Compound; Space group; Functional; Result
Bi₃Ho₈O₈Te; P4/mmm; DFT-r2SCAN; volume 19.5 Å³/atom
ZnCs₂GeTe₄; C2/c; r²SCAN+rVV10; bulk modulus 20 GPa